Calculated properties

HfIrSi2 (space group Pmn21) was studied in PET-OMat-S (machine-learned potential), where its lowest zone-center optical phonon frequency (negative if imaginary) equals 83.28 cm-1. InGa<sub>2</sub>PAs<sub>2</sub> (space group I-4m2) was studied in DFT-PBEsol, where its lowest zone-center optical phonon frequency (negative if imaginary) equals 54.79 cm-1.